Computed values

Compound & Space group & System & Theory & Remark & Result \\
\hline
clean Cu(111) surface & - & surface Cu atom (bonded to H and 9 Cu; level with the adsorbate-free surface's top heavy atom; one of 3 alike) beside the adsorbed product of the step SiHMe3 → SiMe3* + H*, surface coverage 1.14 nm⁻² & r2SCAN ΔSCF on r2SCAN+rVV10 geometries & its lab check passed, but had no case like this; the product may have lower forms & Cu 2p3/2 binding energy (referenced to the Fermi level, calibrated to one measured line) 932.72 eV; Cu 2p3/2 BE shift from the substrate signal -0.08 eV; Cu 2p3/2 XPS shift due to initial-state effects, measured from the substrate's own peak -0.15 eV; Cu 2p3/2 XPS shift due to final-state effects, measured from the substrate's own peak 0.07 eV \\
In-Ga-Zn oxide (amorphous, 5:1:6 metal atomic ratio) & - & In atom (neighbours O at 2.08, 2.12, 2.13, 2.15 and 2.17 Å; nearest metal Zn at 3.02 Å; 4.37 Å from the defect) at an O vacancy with one H 2.4 Å away (charge 0; as H on metal; the missing O was bonded to 2 In and 2 Zn; the metals nearest to the vacant site are In at 1.8 Å, In at 2.0 Å, In at 2.5 Å, Zn at 2.5 Å and Zn at 2.8 Å) & HSE06 on r2SCAN geometries & a learned potential made the glass; it may ionize in a larger cell; this form is never the stable one in HSE06 & s-orbital spin population in the atom's PAW sphere 0.002 electrons; n$_{p}$↑ − n$_{p}$↓ within the atomic PAW sphere 0.002 electrons; d spin density integrated over the atom's PAW sphere 0.001 electrons \\
(0001)-oriented α-Al$_{2}$O$_{3}$ with a hydroxylated surface (15.3 bridging OH sites/nm²) & - & ordered monolayer of the aminosilane C15H35NOSi (O-H* + R-SiMe2(NMe2) → O-SiMe2R* + HNMe2, R = 11-hydroxyundecyl) & rev-vdW-DF2 & not checked against measurements; a small difference, which magnifies errors & ΔE per added molecule (2.04 → 2.56 molecules/nm², ΔE < 0 favorable) -1.0 eV; ΔE per added molecule (2.56 → 3.41 molecules/nm², ΔE < 0 favorable) 2.4 eV \\
amorphous In-Zn oxide (In:Zn = 5:1) & - & O atom (bonded to 4 In at 2.18 to 2.38 Å), defect-free, quenched sample 6 & HSE06 on r2SCAN geometries & such values missed their lab check; a learned potential made the glass & NQCC C_Q for ¹⁷O -2.05 MHz \\
single Mg adatom at a close-packed step on the V(110) surface & - & - & r2SCAN+rVV10 & this method missed its lab check on barriers; the search for paths was incomplete; a saddle lies slightly off the traced path; the program warned about an electronic state & diffusion barrier for hops on the terrace above the step 0.103 eV; descent saddle-point energy for the hop mechanism, relative to the upper-edge adsorption site 1.013 eV; downhill exchange barrier at the step, from the upper edge 0.887 eV; additional step-edge barrier for exchange descent, taken as descent saddle energy minus terrace saddle energy 0.784 eV \\
ordered Hf$_{0.5}$Zr$_{0.5}$O$_{2}$ & Pc & Rh$_{\mathrm{Hf}}$ center, polar orthorhombic phase, Hf and Zr in alternate (001) planes, charge 0, spin 1/2, about C1 symmetry, nucleus: O with 1 Rh at 1.98 Å, 1 Zr at 2.21 Å and 1 Hf at 2.22 Å, 1.98 Å from the atom with the most spin & r2SCAN on HSE06 geometries & in a test radical the isotropic part was over 25% off the all-electron value & isotropic hyperfine parameter a for ¹⁷O -15.8 MHz; axial component of the ¹⁷O hyperfine tensor, (A∥ − A$_{iso}$)/2 -19.1 MHz \\
Re diffusion along the coincidence interface of Mo(001) with TiN(001) & - & domain-matched at 8:9 surface unit cells, 45° twist, TiN carrying strains of -0.7% and -0.7% & DFT (r2SCAN) & this method missed its lab check; an idealized interface & migration energy of the substitutional rhenium–molybdenum vacancy complex along [010] 2.38 eV; migration energy of the substitutional rhenium–molybdenum vacancy complex along [$\bar{1}$00] 2.38 eV; E$_{m}$ of the Re interstitial/interstitialcy along [010] 2.33 eV; E$_{m}$ of the Re interstitial/interstitialcy along [$\bar{1}$00] 2.33 eV \\
diffusion of the pair of substitutional Pd and a vacancy on Al sites along the Σ5 (210)[001] symmetric tilt grain boundary in L12 Al3Sc & - & - & DFT (r2SCAN) & not checked against measurements & E$_{seg}$ relative to the same defect in bulk Al$_{3}$Sc (negative = bound) -1.77 eV \\
monoclinic ZrO2 & P21/c & Ga on Zr's site, charge +1, spin 1, about C1 symmetry, nucleus: O with 3 Zr at 2.08 to 2.18 Å and 1 O at 2.32 Å, 5.13 Å from the atom with the most spin & r2SCAN on HSE06 geometries & a lower, rearranged state exists; in a test radical the isotropic part was over 25% off the all-electron value & isotropic hyperfine parameter a for ¹⁷O -25.3 MHz; axial component of the ¹⁷O hyperfine tensor, (A∥ − A$_{iso}$)/2 -20.9 MHz \\
NH$_{3}$* → NH$_{2}$* + H* on Ir(211) precovered with 1.8 CH$_{2}$CHCH$_{2}$/nm² & - & periodic surface cell of 1.09 square nanometres & RPBE//rev-vdW-DF2 & any barrier to entering the layer is left out & apparent activation energy relative to the gas-phase reactant 0.39 eV \\
SiC & F$\bar{4}$3m & O interstitial at the C-core Lomer dislocation, Burgers vector 1/2⟨110⟩, line along ⟨110⟩, glide plane (001), core structure: 5/7 ring, one defect per 12.3 Å of line & DFT (r2SCAN) & the crystal between the cell's cores is strongly sheared & d$_{NN}$(O) at the dislocation core, q = 0 1.63 Å; Löwdin charge on O at the dislocation core in charge state 0 -0.82 e; distance from the dislocation core center to the most stable site, q = 0 0.7 Å; percentage excess in Voronoi volume, in the pristine core, at its preferred site in charge state 0 5.5 % \\
threefold-coordinated C atom (Si_3≡C•) near the interface of SiO$_{2}$ on polar 4H-SiC faces & - & 0.8 Å into the 4H-SiC from interface 2, the C face, (000-1), of 4H-SiC against SiO2, total charge 0, reaction: C-H + HCl → C-Cl + H2 & r2SCAN+rVV10 & one path at one site in one model; an end point may not be fully relaxed; the reactants have a lower arrangement; not checked against measurements & energy of the reaction's starting structure, taking the isolated uncharged passivated site plus HCl in vacuum as zero 0.14 eV \\
amorphous In-Ga-Zn oxide (In:Ga:Zn = 1:1:4) & - & O atom (bonded to 1 Ga and 2 Zn; to 1 Ga and 3 Zn without the defect; 2.65 Å from the defect) at an O vacancy with one H 3.8 Å away (charge -1; as H on metal; the missing O was bonded to 1 In, 1 Ga and 2 Zn; the metals nearest to the vacant site are Zn at 1.6 Å, In at 1.6 Å, Zn at 2.1 Å, Zn at 2.4 Å and Ga at 2.9 Å) & DFT (r2SCAN) & not checked against measurements; a learned potential made the glass; it may ionize in a larger cell; metals trap two of the electrons, and in HSE06 such forms are almost never as stable as charge +1; without the cell's charged background, about 0.2 eV higher per unit of positive charge; with the core hole its sign may differ & initial-state oxygen 1s core-electron binding energy minus its mean value in the film without defects -0.24 eV; defect-induced initial-state shift in the O 1s binding energy of the same atom 0.01 eV \\
Mo & Im$\bar{3}$m & pair of substitutional ruthenium (replacing molybdenum) and interstitial oxygen atoms, pair at 2.75 Å in a cell of 108 lattice sites, no bridging host atoms, 5 Mo in the first shell of O & PBEsol on rescaled r2SCAN geometries & not checked against measurements; the interaction reaches far, so further shells and periodic images may matter & binding energy (positive for attraction) 0.192 eV \\
orthorhombic (Pca2_1) Hf$_{0.5}$Zr$_{0.5}$O$_{2}$(001) ferroelectric capacitor with Mo(110) electrodes at zero bias & - & 8-cation-layer film, cation-ordered, strained bcc Mo electrodes matching the film, abrupt single domain, cubic fluorite taken as zero polarization, Nb in place of Mo in the top electrode's first plane & TASK on r2SCAN+rVV10 geometries & not checked against measurements & Φ$_{Bn}$(P↑) − Φ$_{Bn}$(P↓), averaged over both interfaces 0.01 eV \\
Hf(cyclo[CCHCHCHCH])Cl adsorbed on Hf/N-terminated HfN(100) & - & - & optB88-vdW//rev-vdW-DF2 & the same calculation in rev-vdW-DF2 missed its lab check & reaction energy to form it from solid hafnium and gaseous CH$_{4}$, HCl and H$_{2}$ 1.81 eV \\